{"compound": "Bi2Sb2Se3Te3", "space_group": "P2/m", "method": "rVV10", "GH [GPa]": 19.77, "VRH Young's modulus [GPa]": 50.01, "Poisson's ratio (Voigt–Reuss–Hill average)": 0.265}
{"compound": "GeS2 (germanium disulfide)", "space_group": "P42/nmc", "system": "rhodium at the germanium position (RhGe), 1 of 8 replaced", "method": "r2SCAN+D3(BJ)", "net spin magnetisation per cell [Bohr magnetons]": 1.073, "maximum local spin moment [Bohr magnetons]": 0.493}
{"compound": "SnHf3Zn4O12", "space_group": "P-1", "method": "DFT (r2SCAN)", "mass per unit volume [g/cm3]": 8.229, "average nearest-neighbor distance ⟨dNN⟩ [Å]": 2.021, "unit-cell edge length a [Å]": 5.307, "lattice parameter b [Å]": 5.379, "unit cell dimension c [Å]": 7.829, "average distance from Hf to its 6 nearest neighbors [Å]": 2.078}
{"compound": "NbPtS2Te2", "system": "sheet", "method": "DFT-PBEsol", "computed Eg [eV]": 0.0}
{"compound": "Ag3SiTe4", "space_group": "I-42m", "system": "bromine at the tellurium position (BrTe), 1 of 16 replaced", "method": "DFT (r2SCAN)", "electronic density of states near the Fermi level (within about 0.4 eV) [states/eV per atom]": 0.452}
{"compound": "orthorhombic TlO4Cl (001)", "space_group": "Pnma", "system": "7.5 Å thin film", "method": "HSEsol+SOC", "remark": "doubtful: it includes the strain energy of another functional's geometry", "surface energy [J/m2]": 0.1}
{"compound": "AuEuAs (11-20)", "space_group": "P63/mmc", "system": "8.8 Å thin film", "method": "DFT-PBEsol", "remark": "doubtful", "electronic density of states near the Fermi level (within about 0.2 eV) [states/eV per atom]": 1.824}
{"compound": "Ga4Cu3PdY2", "space_group": "C222", "system": "silicon at the gallium position (SiGa) (site 3 of 3), 1 of 12 replaced", "method": "r2SCAN+D3(BJ)-ATM+SOC", "electronic density of states near the Fermi level (within about 0.4 eV) [states/eV per atom]": 0.450}